| Formula | System | Method | Residual Mo vacancy count | Residual S vacancy count | Final N<sub>int</sub> + N<sub>off</sub>-site + N<sub>antisite</sub> | Number of atoms that replaced another atom of the same element | Distance between the initial and final positions of the primary knock-on atom (PKA) [Å] |
|---|---|---|---|---|---|---|---|
| MoS2 | recoiling S atom, 2H polytype, bonded to 3 Mo, 150-atom cell at 0 K, at r2SCAN+rVV10's lattice, kicked about 3° off [10-10], 65° from pointing at a bonded neighbour, on a line that passes 1.4 Å from the Mo atom 3.7 Å ahead, one trajectory after a recoil of 15.7 eV | r²SCAN molecular dynamics | 0.00 | 1 | 1 | 0.00 | 4.1 |